Simulation summary

r²SCAN predicts that Rh5Pt in P-62m, hexagonal (with the lattice vectors of Pd5Pt) has a ⟨dNN⟩ of 2.734 Å and an avg. NN distance at the Rh site (12 neighbors) of 2.770 Å.
r²SCAN predicts that double perovskite barium zinc tungstate (with the lattice vectors of Sr2ZnWO6) has a ⟨dNN⟩ of 2.110 Å and an avg. NN distance at the Ba site (12 neighbors) of 2.817 Å.
r²SCAN predicts that Ta2TiMo9 in Immm, orthorhombic (with the lattice vectors of Hf2TiMo9) has a ⟨dNN⟩ of 2.744 Å and an avg. NN distance at the Ta site (14 neighbors) of 2.958 Å.
r²SCAN predicts that Pt3O4 (platinum(II,IV) oxide) in Pm-3n, cubic (-1.5% [001] uniaxial strain, lateral dimensions fixed) has a ⟨dNN⟩ of 1.971 Å, a shortest O nearest-neighbour distance of 1.971 Å and a first-shell O bond distance (max.) of 1.975 Å.
HSE gives wurtzite MgTe in P63mc (+1.8% shear strain between [1-100] and [11-20]) a ⟨dNN⟩ of 2.792 Å, a shortest Mg nearest-neighbour distance of 2.792 Å and a first-shell Mg bond distance (max.) of 2.801 Å.
r²SCAN gives BiHf5N4 in C2/m, monoclinic (with the lattice vectors of ScHf5N4) a ⟨dNN⟩ of 2.092 Å and an avg. NN distance at the Bi site (6 neighbors) of 2.585 Å.
r²SCAN+rVV10 gives HfTi2PtSe8 in P2/m, monoclinic (+1.2% shear deformation between [100] and [010]) a ⟨dNN⟩ of 2.559 Å, a shortest Hf nearest-neighbour distance of 2.628 Å and a first-shell Hf bond distance (max.) of 2.651 Å.
r²SCAN predicts that Ti6AlGaN2 in Amm2, orthorhombic (with the lattice vectors of Zr6AlGaN2) has a ⟨dNN⟩ of 2.345 Å and an avg. NN distance at the Ti site (2 neighbors) of 2.201 Å.
r²SCAN+D3(BJ) predicts that HBr phase III in Cmc21 (+2.4% biaxial strain in the (001) plane, other dimensions held) has a ⟨dNN⟩ of 1.448 Å, a shortest Br nearest-neighbour distance of 1.448 Å and a first-shell Br bond distance (max.) of 1.448 Å.
HSE gives MgMn3SeTe3 in Amm2, orthorhombic (with the lattice vectors of MgZn3SeTe3) a ⟨dNN⟩ of 2.609 Å and an avg. NN distance at the Mn site (4 neighbors) of 2.641 Å.
HSE gives Sn3SbO4F3 in R3, rhombohedral (with the lattice vectors of Sn3AsO4F3) a ⟨dNN⟩ of 1.989 Å and an avg. NN distance at the Sb site (4 neighbors) of 1.877 Å.
r²SCAN gives Al4NPAs2 in P3m1, trigonal (with the lattice vectors of Ga4NPAs2) a ⟨dNN⟩ of 2.226 Å and a mean first-shell distance at the Al site of 2.309 Å.
GGA-PBEsol predicts that SmYCo in Immm (+1% biaxial strain in the (100) plane, other dimensions held) (remark: doubtful) has a ⟨dNN⟩ of 2.606 Å, a shortest Y nearest-neighbour distance of 2.758 Å and a first-shell Y bond distance (max.) of 2.758 Å.
r²SCAN gives LaCdPSe in R-3m (on the lattice of LaCdPS) a ⟨dNN⟩ of 2.760 Å and an avg. NN distance at the Se site (4 neighbors) of 2.919 Å.
GGA-PBEsol predicts that Hf2FeCd in P4/mmm, tetragonal (with the lattice vectors of Hf2FeIn) has a ⟨dNN⟩ of 2.748 Å and an avg. NN distance at the Cd site (12 neighbors) of 3.130 Å.
GGA-PBEsol gives Mo3Co3Ni2 in Pmm2 (on the lattice of Mo3Co3Pt2) a ⟨dNN⟩ of 2.434 Å and an avg. NN distance at the Ni site (12 neighbors) of 2.673 Å.
r²SCAN predicts that NaBa3Ta2O9 in P-3m1 (+5.4% shear strain between [1-100] and [11-20]) has a ⟨dNN⟩ of 2.156 Å, a shortest Na nearest-neighbour distance of 2.218 Å and a first-shell Na bond distance (max.) of 2.325 Å.
r²SCAN predicts that Mg4Sn3 in Immm, orthorhombic (+3.6% shear deformation between [100] and [010]) has a ⟨dNN⟩ of 3.085 Å, a shortest Mg nearest-neighbour distance of 3.038 Å and a first-shell Mg bond distance (max.) of 3.341 Å.
r²SCAN predicts that TaCu6Al5 in Cmmm, orthorhombic ((001) biaxial strain, ε∥ = +2.4%, ε⊥ = 0) has a ⟨dNN⟩ of 2.554 Å, a shortest Ta nearest-neighbour distance of 2.697 Å and a first-shell Ta bond distance (max.) of 3.148 Å.
r²SCAN gives MgCd5ZnTe7 in R3m (+2% uniaxial strain along [11-20], other dimensions held) a ⟨dNN⟩ of 2.801 Å, a shortest Te nearest-neighbour distance of 2.662 Å and a first-shell Te bond distance (max.) of 2.853 Å.
r²SCAN predicts that PdAuAg2 in P-3m1 has a ⟨dNN⟩ of 2.695 Å, a lattice parameter a of 4.157 Å, a c of 5.359 Å and an avg. NN distance at the Ag site (6 neighbors) of 2.750 Å.
r²SCAN gives Ni2AgCuAl6 in P3m1 (+3% shear strain between [0001] and [11-20]) a ⟨dNN⟩ of 2.408 Å, a shortest Cu nearest-neighbour distance of 2.430 Å and a first-shell Cu bond distance (max.) of 2.907 Å.
GGA-PBEsol gives Cs2CuTe2 in C2/m (on the lattice of Cs2PdTe2) a ⟨dNN⟩ of 3.122 Å and an avg. NN distance at the Cu site (4 neighbors) of 2.667 Å.
r²SCAN gives Mg2PdAl in P4/mmm, tetragonal (-3.6% [100] uniaxial strain, lateral dimensions fixed) a ⟨dNN⟩ of 2.817 Å, a shortest Pd nearest-neighbour distance of 2.817 Å and a first-shell Pd bond distance (max.) of 2.879 Å.
r²SCAN gives CoPdNi2Si4 in Pm, monoclinic ((001) biaxial strain, ε∥ = +3%, ε⊥ = 0) a ⟨dNN⟩ of 2.318 Å, a shortest Si nearest-neighbour distance of 2.263 Å and a first-shell Si bond distance (max.) of 2.868 Å.
r²SCAN gives a sheet of Bi2O2ClBr (+2% biaxial strain in its plane) a ⟨dNN⟩ of 2.613 Å, a vertical height h between the lowest and highest atoms of 5.388 Å, a shortest Bi nearest-neighbour distance of 2.337 Å and a first-shell Bi bond distance (max.) of 2.337 Å.
GGA-PBEsol predicts that Sn3AsO4F3 in P1, triclinic (with the lattice vectors of Ge3AsO4F3) has a ⟨dNN⟩ of 1.925 Å and an avg. NN distance at the Sn site (3 neighbors) of 2.176 Å.
GGA-PBEsol predicts that Fe9Pt in P-6m2, hexagonal (with the lattice vectors of Ru9Pt) has a ⟨dNN⟩ of 2.634 Å and an avg. NN distance at the Fe site (12 neighbors) of 2.668 Å.
r²SCAN predicts that Y2Al3 in Cmcm (on the lattice of Y2Ga3) has a ⟨dNN⟩ of 2.705 Å and a mean first-shell distance at the Al site of 2.454 Å.
r²SCAN predicts that Mo3Cr2 in P4/mmm, tetragonal (+2.4% [001] uniaxial strain, lateral dimensions fixed) has a ⟨dNN⟩ of 2.639 Å, a shortest Mo nearest-neighbour distance of 2.629 Å and a first-shell Mo bond distance (max.) of 3.338 Å.
r²SCAN gives Al4BAs4Sb in R3m (on the lattice of Ga4BAs4Sb) a ⟨dNN⟩ of 2.367 Å and an avg. NN distance at the Al site (4 neighbors) of 2.470 Å.
r²SCAN gives ZrW2AlC2 in P63/mmc, hexagonal (with the lattice vectors of TiW2AlC2) a ⟨dNN⟩ of 2.220 Å and an avg. NN distance at the Zr site (6 neighbors) of 2.243 Å.